Simulation summary

crystal	space group	system	functional	work function [eV]
VW2	I4/mmm	(001) slab, film thickness 18.5 Å	GGA-PBEsol	4.34
NbAu	Cmme	(100) slab, film thickness 7.2 Å	r2SCAN+D3(BJ)	4.41
Fe6Co2N	I4/mmm	(101) slab, film thickness 4.1 Å	r²SCAN	4.68
ScTiNi	Pnma	(001) slab, film thickness 11.0 Å	HSE	2.77
NiAu2Sn4	C2/m	(001) slab, film thickness 5.8 Å	HSE	4.62
Sr2Pd	Pnma	(001) slab, film thickness 19.3 Å	GGA-PBEsol	2.54
Ag7Cu	Cmmm	(100) surface, 19.4 Å film	HSE	4.14
Fe2CoNi3	P-3m1	(10-10) slab, film thickness 4.3 Å	GGA-PBEsol	4.73